Simulation summary

formula & case & functional & remark & result \\
\hline
gaseous MoO2(OMe)2 & name: dimethoxodioxomolybdenum & binary-encounter-Bethe (BEB) theory on Hartree-Fock orbitals with an ωB97M-V threshold & not checked against measurements; Hartree-Fock's electronic state may differ from DFT's & peak total electron-impact ionization cross section 14.1 Å²; electron energy at the peak of the ionization cross section 94 eV \\
isolated neutral N–Mg diatomic system & vs. Ecm, classical scattering on the repulsive part of V(r), lowest state found & scalar-relativistic PBE0 & not checked against measurements & momentum-transfer cross section (at 100 eV) 1.74 Å²; momentum-transfer cross section (at 300 eV) 0.877 Å²; momentum-transfer cross section (at 1000 eV) 0.372 Å²; momentum-transfer cross section (at 3000 eV) 0.135 Å² \\
C solute at the Σ3 (111)[11̄0] STGB in fcc Rh & 0.75 nm² per solute atom & r2SCAN & only its sign was checked against measurements; the host has moments that may be an artifact & Rice-Wang change in the work of separation per solute atom (negative if embrittling) (solute at its most stable site on either fracture surface) -0.75 eV; change in the work of separation per area (solute at its most stable site on either fracture surface) -0.16 J/m² \\
aqueous conversion of [Ni(HO2)3(H2O)3]⁻ (octahedral, triplet, ligand bound by 3 O, protonated at O ×3) to [Ni(HO2)2(H2O2)(OH)(H2O)2]⁻ (octahedral, triplet, ligand bound by 2 O and 1 OH, protonated at O ×3 and coordinated O) & balanced by liquid water; ligand, in any protonation state: peroxide & PBE0-D3(BJ)/SMD//B3LYP-D4 with no outer waters & not checked against measurements & standard Gibbs energy change at 25 °C 1.1 kJ/mol \\